DFT results

crystal & space group & experiment & method & isotropic shear modulus [GPa] & isotropic Young's modulus [GPa] & isotropic Poisson's ratio & elastic constant C11 [GPa] & elastic constant C12 [GPa] & elastic constant C13 [GPa] \\
\hline
alunite (KAl3(SO4)2(OH)6) & - & - & rVV10 & 53.2 & 127 & 0.192 & 185 & 49.7 & 31.0 \\
Er & P63/mmc & shear modulus 29.6 GPa (low reliability), Young's modulus 75 GPa, Poisson's ratio 0.237 (hcp, 300 K), C11 84.1 GPa (hexagonal, single crystal, 298 K), C12 29.26 GPa (hcp, 300 K, adiabatic), C13 22.6 GPa (single crystal) & OFR2 & 31.8 & 77.8 & 0.223 & 90.9 & 28.1 & 22.4 \\
kosmochlor (NaCrSi2O6) & - & - & SCAN & 81.9 & 205 & 0.250 & 237 & 97.2 & 62.8 \\
wurtzite GaN & P63mc & shear modulus 118 GPa, Young's modulus 308 GPa (single crystal), Poisson's ratio 0.23 (biaxial strain, survey of literature data, x-ray lattice strain), C11 390 GPa (wurtzite, single crystal, bulk), C12 145 GPa (wurtzite), C13 106 GPa (wurtzite) & OFR2 & 106 & 268 & 0.261 & 342 & 128 & 90.5 \\
Zr2InC MAX phase & P63/mmc & - & r2SCAN0 & 94.9 & 231 & 0.215 & 281 & 73.5 & 64.0 \\
PdH & Fm-3m & - & vdW-DF3-opt2 & 39.4 & 110 & 0.402 & 215 & 173 & 173 \\
body-centered cubic elemental barium & - & shear modulus 4.86 GPa (bcc, 298 K, annealed), Young's modulus 12.4 GPa (bcc), Poisson's ratio 0.28 (bcc), C11 12.6 GPa (single crystal), C12 8 GPa (single crystal) & BLYP & 4.71 & 11.9 & 0.264 & 10.6 & 7.3 & 7.3 \\
perovskite neodymium scandium oxide & - & - & r2SCAN+rVV10 & 89.8 & 231 & 0.284 & 291 & 118 & 136 \\